rhombohedral Rh4Cu3O8 in R-3m, double counting: following, bands: r2scan, kelvin: 600; r2SCAN+DMFT at 600 K; resistivity's change with a tenth of the assumed scattering rate: 86 %
orthorhombic Ga4InZn3Cd2As5S5 in Pmm2, carriers: holes; DFT-HSE06 (remark: or more); hole mass in HSE06, in the heaviest direction: 50 mₑ
(1 1 0)-oriented orthorhombic Si2CN4 surface in Aea2; r2SCAN+rVV10 (remark: perhaps lowered by a distortion); surface energy: 1.57 J/m2
trigonal Nb2CH in P-3m1; DFT-PBEsol; volume: 10.6 Å³/atom
YCo3O6 in C2/m; DFT-r2SCAN; magnetic moment: 0.00 μB/atom
trigonal CrGaF6 in P312; r2SCAN+U; formation energy: -2.96 eV/atom
CsGaSi7Te12 in R3; DFT-HSE06; theoretical band gap: 2.42 eV
antifluorite Li2S in Fm-3m, (331) surface; DFT-r2SCAN; surface energy: 0.53 J/m2
Cs8Ga27Sb19 in R3; r2SCAN+rVV10; shear modulus: 33 GPa; Young's modulus: 80 GPa
monoclinic Pt4TeSe3 in Cm; vdW-DF3-opt2; exfoliation energy: 42.7 meV/Å²
orthorhombic NiLiAsO4 in Imma; r2SCAN+U; density: 5.03 g/cm³; energy above competing phases: 2 meV/atom
tetragonal NiBe2SiSe4 in I-4; DFT-r2SCAN; formation energy: -0.47 eV/atom